Calculated properties

Ti at the Σ7 (111) twist grain boundary of fcc Cu (solute coverage 0.86 atoms/nm²) was studied in r2SCAN (remark: this method missed its lab check), where its minimum segregation energy over all sites, relative to the most stable bulk Cu site (negative if bound) equals -0.22 eV.